2×1-reconstructed Si(100) slab with both atoms of every dimer singly H-terminated, surface Si atom (bonded to 3 Si, and to Ti of the adsorbate; 0.2 Å above the adsorbate-free surface's top heavy atom) beside the adsorbed product of the step Si-H* + Ti(NMe2)4 → Si-Ti(NMe2)3* + HNMe2, at a coverage of 0.85/nm² | HSE06 ΔSCF on r2SCAN+rVV10 geometries (remark: its lab check passed, but had no case like this; the product may have lower forms) | core-level Si 2p3/2 binding energy (from the vacuum level of the adsorbate-free surface, calibrated to one measured line): 103.59 eV | core-level Si 2p3/2 binding-energy shift (relative to the substrate's own line): -0.32 eV
single In atom on freestanding 1H-WSe₂ monolayer with an Se divacancy formed by removing the top and bottom Se atoms of one column, adsorbed state, relaxed | r2SCAN+rVV10 | Bader charge of In: 0.48 e | Hirshfeld moment of In: 0.02 μB | net spin moment: 1 μB | shortest In-W distance: 3.29 Å
[Cd(NO₃)(OH)(H₂O)₄] in water, distorted octahedral, singlet, ligand bound by 1 O; ligand, in any protonation state: nitrate | ωB97M-V/SMD//B3LYP-D4 with no outer waters | Wiberg bond order from Cd to the ligand's O: 0.07 | Wiberg bond order from Cd to hydroxide: 0.25 | lowest Wiberg bond order from Cd to water: 0.05 | highest Wiberg bond order from Cd to water: 0.11
clean rutile TiO₂(110) surface, reaction Ti(OCH3)3* + CH3OH(g) → Ti(OCH3)4* + H* (on O) at a top Ti atom (originally bonded to 5 O), surface unit cell of 1.15 nm² | HSE06-D3(BJ)//r2SCAN+rVV10 (remark: not checked against measurements; a state may be metastable; sensitive to the slab's thickness) | reaction energy of the ligand's uptake: -0.75 eV
wurtzite-structure ZnO with 50% of its cation sites occupied by Mg, (0001) layer biaxially strained by -3%, one Zn₂₄Mg₂₄O₄₈ quasirandom cell, no configurational averaging | r2SCAN (remark: the same calculation in r2SCAN+rVV10 missed its lab check) | optical permittivity perpendicular to c: 3.36 | optical permittivity along c: 3.48
dissociative electron attachment to gas-phase LaH₂(NH₂) yielding LaH(NH₂)⁻ + H | PBE0-D3(BJ)//ωB97X-D3(BJ) (remark: not checked against measurements) | thermochemical threshold energy at 0 K: 2.18 eV
clean Ga-adatom GaN(000-1)-(2×2) surface, neutral O atom on N's site, surface cell area 1.05 nm² | rev-vdW-DF2//r2SCAN+rVV10 (remark: r2SCAN+rVV10 missed its lab check; includes a rearrangement of the surface; the polar slab has an unscreened field; the reference has a trapped carrier, so it depends on that one's depth) | segregation energy from the fifth atomic layer to the top atomic layer (a site that bears an adatom) (negative if favourable): -0.73 eV | segregation energy from the fifth atomic layer to the third atomic layer (negative if favourable): -0.46 eV
Σ51 (551)[1-10] symmetric tilt grain boundary in rock-salt TiN | r2SCAN (remark: not checked against measurements) | work of separation to the crystal's plain, relaxed faces: 3.87 J/m² | work of cleaving the perfect crystal on the boundary's planes: 6.03 J/m²